Computed values

[r²SCAN+rVV10] C7H4N3OTl (P-1, No. 2): monolayer electron affinity = 2.65 eV, layer height h from lowest to highest nucleus = 11.93 Å, interlayer distance in the bulk crystal = 10.97 Å, shortest distance between atoms in adjacent layers = 2.33 Å
[r²SCAN with HSE06 band edges] orthorhombic scandium molybdate, Sc_i center, optimal growth conditions for forming the defect (remark: further charges may be stable): formation energy for EF in the middle of the band gap = 0.09 eV
[HSE06] Zn3Te2Se (Cc, No. 9), F_Te center, 4a site at (0.38, 0.08, 0.14): (+/−) defect level above the top of the valence band = 1.51 eV, (+/−) defect level below the bottom of the conduction band = 0.71 eV
[r²SCAN with HSE06 band edges] Ga2SrSi2O8 feldspar, F_O center, 8f site at (0.14, 0.46, 0.39): ZPL for capture of a valence-band hole (initial charge state -1) = 4.19 eV, relaxation energy E_rel (hole capture, initial charge -1) = 2.35 eV, ⟨ħω⟩ (h⁺ capture, initial q = -1) = 51 meV, classical energy barrier for hole capture by multiphonon emission at charge -1 = 0.36 eV, peak emission energy Eem for hole capture at charge -1 (if radiative) = 1.84 eV, free-to-bound emission linewidth at 300 K (hole capture in charge state -1) = 0.94 eV
[r²SCAN with HSE06 band edges] cubic double perovskite barium yttrium tantalate, N_O center (remark: further charges may be stable; The perfect crystal gains by a distortion that a defect or a carrier set off in another calculation, so it is probably unstable at 0 K, and these numbers are for the undistorted form): number of singly occupied orbitals in the +3 charge state = 0.00, number of singly occupied orbitals in the +2 charge state = 1, number of singly occupied orbitals in the 0 charge state = 1, number of singly occupied orbitals in the -1 charge state = 0.00
[PBE0] HfO2 (Pca21), La on Hf's site next to Mg on Hf's site: binding energy Eb for La_Hf (q = -1) + Mg_Hf (q = -2) -> (La_Hf–Mg_Hf) (q = -3) (energy cost of separating the pair) = -0.19 eV
[DD-RSH-CAM] KH3Se2O8 (P21/c, No. 14), H_i center: (+/−) defect level above the top of the valence band = 5.13 eV, (+/−) defect level below the bottom of the conduction band = 4.21 eV
[r2SCAN] hcp cobalt(0001) slab (P63/mmc, No. 194), Co termination above Co: m_loc of the uppermost Co sites = 1.96 μ_B
[r2SCAN] AgSiTeO6(010) slab (C2/c, No. 15), Si termination above 2 O and 2 O: m_loc of the uppermost Ag sites = 0.39 μ_B
[r²SCAN with HSE06 band edges] InScAg2O4 (P-3m1, No. 164), V_In center, atomic chemical potentials pinned by the products of host decomposition (remark: further charges may be stable): E_f(q = +1, EF = E_VBM) = 6.17 eV, E_f(q = -2, EF = E_VBM) = 6.74 eV, E_f(q = -3, EF = E_VBM) = 8.04 eV
[r²SCAN with HSE06 band edges] sodalite-type Mg4P6N12S, V_Mg center, optimal growth conditions for forming the defect: E_f(q = +4, EF = E_VBM) = 2.25 eV, E_f(q = +3, EF = E_VBM) = 2.38 eV, E_f(q = +2, EF = E_VBM) = 3.10 eV, E_f(q = -1, EF = E_VBM) = 6.10 eV, E_f(q = -2, EF = E_VBM) = 8.66 eV
[r2SCAN] GaGd(010) slab (Cmcm, No. 63), Gd termination above Ga: average surface stress (fxx + fyy)/2 (positive in tension) = 0.7 N/m
[r2SCAN] cubic gallium arsenide, (Si_Ga–Se_As) defect complex: lowest obtained energy ΔE_min at 4.7 Å defect spacing and charge +2, measured from the closest-pair configuration = -0.34 eV
[r2SCAN] CaCu5-type Fe5Y(10-11) slab, half a plane of Fe termination above Fe and YFe2: m_loc of the uppermost Fe sites = 2.96 μ_B, m_loc of the uppermost Y sites = 0.34 μ_B
[r²SCAN+rVV10] Cd0.864Ge0.136Se (P63mc, No. 186), substitutionally disordered alloy: atomic volume = 28.3 Å3/atom
[r²SCAN+rVV10] AgLaSb2(001) slab (P4/nmm, No. 129), La termination above Sb: work function = 2.60 eV